With ωB97X-D3(BJ), we obtain for the reaction of WH2Cl4 with H2 to form WH3Cl3 and HCl in the gas phase a new W–H bond length in the first product of 1.66 Å, a Mayer bond order (MBO) of the newly formed W–H bond in the first product of 0.89, a q_W (Hirshfeld, product 1) of 0.44 e, a newly formed H–Cl bond distance in product 2 of 1.28 Å and a Mayer bond order of the new H-Cl bond in the second product of 0.99.